Compound & Space group & Case & Method & Remark & Result \\
\hline
YNi3Zn2 & Cmmm & Ti substituting for Y, 1 in 6 & r2SCAN meta-GGA & - & cell length a 4.990 Å; unit cell dimension b 8.409 Å; cell length c 4.027 Å; doped-site bond distance d$_{avg}$, averaged over the 18 nearest neighbours 3.011 Å; volume change per atom -1.744 % \\
Fe4CoGa & P4/mmm & Sn substituting for Ga, 1 in 4 & r2SCAN meta-GGA & - & cell length a 2.982 Å; cell length c 8.242 Å; doped-site bond distance d$_{avg}$, averaged over the 14 nearest neighbours 2.734 Å; volume change per atom 2.378 % \\
tetragonal PdNb$_{4}$Ta$_{5}$ & #123 & - & r2SCAN meta-GGA & - & cell length a 3.298 Å; cell length c 16.26 Å \\
rhombohedral Ni$_{2}$Co$_{3}$ & #166 & - & DFT (PBEsol) & - & cell length a 2.447 Å; cell length c 30.06 Å; theoretical density 9.405 g/cm^3; average nearest-neighbor distance 2.446 Å; shortest nearest-neighbor distance 2.445 Å \\
monoclinic Sn$_{4}$AgAuPd$_{2}$ & #10 & - & r2SCAN meta-GGA & - & cell length a 5.633 Å; unit cell dimension b 4.198 Å; cell length c 7.234 Å \\
orthorhombic ordered Ga$_{0.4}$Al$_{0.6}$N & #44 & - & r2SCAN meta-GGA & - & cell length a 3.129 Å; unit cell dimension b 15.64 Å; cell length c 4.416 Å; theoretical density 4.463 g/cm^3; average nearest-neighbor distance 1.899 Å; average distance from Ga to its 4 nearest neighbors 1.953 Å \\
FrAt & Pm-3m & I substituting for At, 1 in 16 & HSE06 hybrid DFT & - & cell length a 4.796 Å; doped-site bond distance d$_{avg}$, averaged over the 8 nearest neighbours 4.128 Å; volume change per atom -0.516 % \\
monoclinic Ni$_{2}$YLaGe$_{4}$ & #5 & - & r2SCAN meta-GGA & - & cell length a 4.221 Å; unit cell dimension b 16.76 Å; cell length c 4.173 Å \\
T′-lanthanum cuprate & - & iridium atom occupying a copper lattice site, 1 in every 5 substituted & r2SCAN meta-GGA & - & cell length a 4.021 Å; cell length c 12.62 Å; doped-site bond distance d$_{avg}$, averaged over the 4 nearest neighbours 1.962 Å; volume change per atom 1.517 % \\
hexagonal Zn$_{2}$Au$_{3}$Sr & #191 & - & r2SCAN meta-GGA & - & cell length a 5.825 Å; cell length c 4.103 Å \\
4H-Ag & P63/mmc & Lu substituting for Ag (site 2 of 2), 1 in 36 & r2SCAN meta-GGA & - & cell length a 2.917 Å; cell length c 9.517 Å; doped-site bond distance d$_{avg}$, averaged over the 12 nearest neighbours 2.953 Å; volume change per atom 1.231 % \\
Y3CuAg2 & P4/mmm & - & r2SCAN meta-GGA & doubtful: the k-mesh, or the interpolation on it, may be too coarse & cell length a 3.556 Å; cell length c 10.82 Å \\
ScIn2GaN4 & R3m & P substituting for N (next to 3 Ga and 3 In), 6.25% P & r2SCAN meta-GGA & - & cell length a 3.251 Å; cell length c 31.44 Å; doped-site bond distance d$_{avg}$, averaged over the 6 nearest neighbours 2.423 Å; volume change per atom 4.354 % \\
rhombohedral InIr$_{8}$La$_{3}$ & #160 & gallium atom occupying an indium lattice site, 1 in every 4 substituted & r2SCAN meta-GGA & - & cell length a 5.436 Å; cell length c 26.26 Å; doped-site bond distance d$_{avg}$, averaged over the 16 nearest neighbours 3.240 Å; volume change per atom 0.112 % \\
trigonal Zn$_{2}$Cu$_{2}$Sr$_{3}$As$_{4}$ & #164 & - & r2SCAN meta-GGA & - & cell length a 4.236 Å; cell length c 15.82 Å \\
tetragonal Cu$_{4}$CsS$_{3}$ & #123 & nickel atom occupying a copper lattice site, 1 in every 16 substituted & r2SCAN meta-GGA & - & cell length a 3.934 Å; cell length c 9.729 Å; doped-site bond distance d$_{avg}$, averaged over the 4 nearest neighbours 2.298 Å; volume change per atom -0.293 % \\
tetragonal Al$_{3}$Ru$_{2}$ & #139 & tantalum atom occupying a ruthenium lattice site, 1 in every 10 substituted & r2SCAN meta-GGA & - & cell length a 3.091 Å; cell length c 14.50 Å; doped-site bond distance d$_{avg}$, averaged over the 14 nearest neighbours 2.848 Å; volume change per atom 2.497 % \\
Ga3Al2PAs4 & P1 & Ge substituting for As (site 4 of 4), 1 in 12 & r2SCAN meta-GGA & - & cell length a 3.982 Å; unit cell dimension b 5.626 Å; cell length c 10.54 Å; doped-site bond distance d$_{avg}$, averaged over the 4 nearest neighbours 2.421 Å; volume change per atom 0.190 % \\
hexagonal MoN (molybdenum mononitride) & #194 & - & DFT (PBEsol) & - & cell length a 2.830 Å; cell length c 11.29 Å \\
tetragonal GaAgLa$_{4}$ & #124 & - & r2SCAN meta-GGA & - & cell length a 8.011 Å; cell length c 5.599 Å \\
Zr8N3O2 & C2/m & - & r2SCAN meta-GGA & - & cell length a 10.49 Å; unit cell dimension b 6.533 Å; cell length c 5.625 Å \\
ScInSe2 & R3m & As substituting for Se (site 1 of 2), 1 in 26 & r2SCAN meta-GGA & - & cell length a 3.897 Å; doped-site bond distance d$_{avg}$, averaged over the 3 nearest neighbours 2.784 Å \\
trigonal Al$_{6}$Cu$_{3}$Ru & #156 & indium atom occupying an aluminum lattice site (site 1 of 6), 1 in every 18 substituted & r2SCAN meta-GGA & - & cell length a 4.138 Å; cell length c 10.16 Å; doped-site bond distance d$_{avg}$, averaged over the 11 nearest neighbours 2.822 Å; volume change per atom 1.571 % \\
tetragonal Mg$_{3}$BN$_{3}$ (magnesium boron nitride) & #123 & carbon atom occupying a boron lattice site, 1 in every 8 substituted & r2SCAN meta-GGA & - & cell length a 3.107 Å; cell length c 7.794 Å; doped-site bond distance d$_{avg}$, averaged over the 2 nearest neighbours 1.231 Å; volume change per atom 0.781 % \\